Computed values

formula & space group & functional & equilibrium volume predicted by a machine-learned interatomic potential [Å³/atom] & formation energy ΔE$_{f}$ with structures relaxed and evaluated by a machine-learned interatomic potential [eV per atom] & MLIP energy above competing phases (MLIP-relaxed structures) [meV atom⁻¹] \\
\hline
Ti5Zn5Sn8 & P3 & the learned potential PET-MAD, at its own relaxed structure and not DFT's & 22.83 & -0.095 & 149 \\